## ordered In₀.₄Ga₀.₆As in R3m, ε_biax = +3% in the (0001) plane
PET-MAD-S 1.6 (machine-learned potential) results
average volume per atom: 26.2 Å^3/atom